Simulation summary

crystal	system	functional	minimum F–Ti interatomic distance in charge state -1 [Å]
tetragonal lead titanium oxide	F at an interstitial site (Fᵢ)	DFT-HSE06	2.12